First-principles data

* PbSn(BO3)2 (R-3): r2SCAN hydrogenic donor binding energy 57.1 meV, effective donor Bohr radius a_D 9.1 Å, ε_static (point-charge screening) 14.4
* Cu3GaS4 (I-42m): r2SCAN crystal density 4.50 g/cm^3, decomposition energy (negative if stable) 0 meV atom⁻¹, cohesive energy E_c 3.80 eV per atom, DOS(E_F) 0.73 per eV per atom
* CaMgSi2As4 (I-4): r2SCAN volume 24 Å³/atom
* Li6Ag2Sn (P-3m1): r2SCAN+rVV10 Wulff-shape surface energy Σγ_hkl A_hkl/ΣA_hkl 0.73 J m-2, area fraction of the dominant facet family in the Wulff shape 29 %, flatness of the equilibrium crystal shape 1.138, elongation ratio of the Wulff shape 1, Wulff crystal sphericity 0.96, formation energy ΔE_f for a 5 nm crystallite -0.156 eV per atom
* Mg2GaPN4 (I-4): derived from a search for surface states (r2SCAN) surface band gap as a percentage of the bulk gap at the semi-local level 47 %
* Mn3ReO6 (Pc): r2SCAN (remark: the magnetic order is undecided) total magnetic moment per atom 0.4 Bohr magnetons per atom
* Ba2CdTe3 (Pnma): HSE06 theoretical smallest direct gap 2.16 eV, theoretical E_gap with SO coupling 1.90 eV
* LaFe2Al2B (P4/mmm), (001)-oriented surface: r2SCAN r2SCAN energy change on adsorption of CH4 without dissociation -0.18 eV
* SrCaLaBiO6 (Pc): G0W0 with the Bethe-Salpeter equation (from r2SCAN) G0W0-BSE energy of the first direct exciton 3.88 eV, theoretical electron–hole binding energy counted in the optical gap E_opt 0.96 eV
* La2FeSn4 (Amm2), (001)-oriented surface: RPBE nitrogen adsorption energy calculated with the RPBE functional -0.34 eV
* SbS2 (C2/m): rev-vdW-DF2 energy cost of exfoliation per unit area (ΔE_exf) 24.2 meV/Å²
* Li4Sr3Si2N6 (C2/m): r2SCAN formation energy from the elements -1.1 eV per atom
* Cu6Zn3Sn3Se4S8 (Cm): HSE06 theoretical electronic band gap 1.0 eV
* Ca3Al2As4 (C2/c): HSE06 theoretical smallest direct gap 1.73 eV, theoretical E_gap with SO coupling 1.70 eV
* stannite-type Cu2ZnGeTe4, (110)-oriented surface: r2SCAN specific surface energy 0.4 J m-2
* Ti3GaC (Cmcm): PBEsol formation energy from the elements -0.7 eV per atom